Calculated properties

Q: What does r²SCAN+rVV10 give for a N atom occupying a B lattice site (N_B) (3-fold site) in MgCrFe2B4 (#47) (1 in 16) (remark: doubtful: the run may have ended in a false, metastable or unconverged electronic or spin state)?
A: The substitution energy is 3.31 eV.

Task: estimate the rVV10 result for a Cd atom occupying a Tl lattice site (Cd_Tl) in Tl2ZrBr6 (#148) (1 in 8).
Answer: substitution energy 1.44 eV

Task: estimate the r²SCAN+SOC result for Au substituting for Zn in LaZnC (C2/m) (1 in 8) (remark: doubtful: it includes the strain energy of another functional's geometry).
Answer: substitution energy -0.90 eV

Q: What does DFT-PBEsol give for a Lu atom occupying a Ca lattice site (Lu_Ca) in CaV2O5 (#11) (1 in 4) (remark: doubtful: it relaxed to a cell whose proportions differ from the given one's by over 8%)?
A: The substitution energy is -0.11 eV.